At the DFT (PBEsol) level, LaNSn (space group No. 129) shows an E_form of -0.73 eV per atom.
According to r²SCAN+D3(BJ), Ga2In2S3Se (space group No. 156) has an E_form of -0.73 eV per atom.
At the BEEF-vdW level, Rb2SbF5 (rubidium pentafluoroantimonate(III)) (space group No. 63) (remark: doubtful: it includes the strain energy of another functional's geometry) shows an E_form of -2.76 eV per atom.
According to WC, Al2CaCd2Se6 (space group No. 1) has an E_form of -0.86 eV per atom.
At the GAM level, AuPdSn (space group No. 216) shows an E_form of -0.04 eV per atom.
At the optB86b-vdW level, BGaIrNi2 (space group No. 123) shows an E_form of -0.18 eV per atom.
At the DFT (LDA) level, HfO8SiSn2 (space group No. 12) shows an E_form of -2.68 eV per atom.
At the hybrid DFT (HSE06) level, Cu3PbSn2 (space group No. 155) shows an E_form of 0.04 eV per atom.
According to DFT (LDA), GeS4Sc2 (space group No. 166) has an E_form of -0.93 eV per atom.
According to r²SCAN+D3(BJ), AsBrSe (space group No. 11) has an E_form of -0.38 eV per atom.
According to hybrid DFT (HSE06), Au2BaS2Se2Sn (space group No. 5) has an E_form of -0.83 eV per atom.
According to hybrid DFT (HSE06), W3MoC4 (space group P-6m2) (remark: doubtful: it includes the strain energy of another functional's geometry) has an E_form of -0.20 eV per atom.